| Crystal | Case | Method | Remark | G$_{rel}$ of the reactant complex (RC) at 25 °C, with the infinitely separated reactants set to zero [kJ/mol] | Gibbs free energy of the transition state (Si–O formation, Si–O cleavage and 4 H transfers) relative to the separated reactants at 25 °C [kJ/mol] | Free energy of the product complex with respect to the isolated reactants at 25 °C [kJ/mol] |
|---|---|---|---|---|---|---|
| reaction of H$_3$PO$_4$(aq) with the low-k SiOCH model cluster Si(OSiH$_3$)(CH$_3$)$_2$-OSiH$_3$ that cleaves the Si–O bond | adduct-free direct pathway, 1 M etchant, 3 added explicit waters | ωB97M-V/C-PCM//B3LYP-D4 | this method missed its lab check | 37.3 | 99.8 | 19.9 |